Computed values

Task: estimate the perturbation theory (r2SCAN) result for trigonal Co2LiNaS4 (space group P-3m1) (temperature: 300, bands: hse06, carriers: holes, doping: 19).
Answer: ion-clamped dielectric constant passed to AMSET 10.6

Task: estimate the perturbation theory (r2SCAN) result for rhombohedral Al2MgSe4 (space group R-3m).
Answer: ion-clamped dielectric constant passed to AMSET 5.2

Q: What does perturbation theory (r2SCAN) give for rhombohedral CaLi4S2Se (space group R-3m) (temperature: 300, bands: hse06, carriers: holes, doping: 19)?
A: The ion-clamped dielectric constant passed to AMSET is 4.1.

Q: What does perturbation theory (r2SCAN) give for TlNbCl6 (space group R-3) (temperature: 300, bands: hse06, carriers: holes, doping: 19)?
A: The ion-clamped dielectric constant passed to AMSET is 4.3.

Task: estimate the perturbation theory (r2SCAN) result for mullite-type Al4Bi2O9 (temperature: 300, bands: hse06, carriers: holes, doping: 19).
Answer: ion-clamped dielectric constant passed to AMSET 4.0

Task: estimate the perturbation theory (r2SCAN) result for Cu2PdWTe4 (space group P-42m) (temperature: 300, bands: hse06, carriers: electrons, doping: 19).
Answer: ion-clamped dielectric constant passed to AMSET 10.5

Q: What does perturbation theory (PBEsol) give for hexagonal CsNdO2 (space group P6_3/mmc)?
A: The ion-clamped dielectric constant passed to AMSET is 4.3.

Q: What does perturbation theory (r2SCAN) give for rhombohedral InO6Pb2Ta (space group R3) (temperature: 300, bands: hse06, carriers: holes, doping: 19)?
A: The ion-clamped dielectric constant passed to AMSET is 5.6.

Q: What does perturbation theory (r2SCAN) give for tetragonal BaBiClMg (space group P4/nmm) (temperature: 300, bands: hse06, carriers: electrons, doping: 19)?
A: The ion-clamped dielectric constant passed to AMSET is 7.3.

Q: What does perturbation theory (r2SCAN) give for rhombohedral AlNaS2 (space group R-3m) (temperature: 300, bands: hse06, carriers: holes, doping: 19)?
A: The ion-clamped dielectric constant passed to AMSET is 4.8.

Task: estimate the perturbation theory (r2SCAN) result for ZnBe3Se4 (space group I-42m) (temperature: 300, bands: hse06, carriers: holes, doping: 19).
Answer: ion-clamped dielectric constant passed to AMSET 5.8

Task: estimate the perturbation theory (r2SCAN) result for hexagonal K6MgO4 (space group P6_3mc).
Answer: ion-clamped dielectric constant passed to AMSET 2.9

Task: estimate the perturbation theory (r2SCAN) result for rhombohedral Be4Se5Zn (space group R3m) (temperature: 300, bands: hse06, carriers: holes, doping: 19).
Answer: ion-clamped dielectric constant passed to AMSET 5.7

Q: What does r²SCAN give for trigonal H2I2Th (space group P-3m1) (temperature: 300, carriers: holes, doping: 19)?
A: The ion-clamped dielectric constant passed to AMSET is 5.9.

Task: estimate the perturbation theory (r2SCAN) result for tetragonal O12Pb3SrTi4 (space group I4mm) (temperature: 300, bands: hse06, carriers: holes, doping: 19).
Answer: ion-clamped dielectric constant passed to AMSET 5.7

Task: estimate the perturbation theory (r2SCAN) result for tetragonal ordered Hg0.2Zn0.8Te (space group I-4) (temperature: 300, bands: hse06, carriers: electrons, doping: 19).
Answer: ion-clamped dielectric constant passed to AMSET 8.7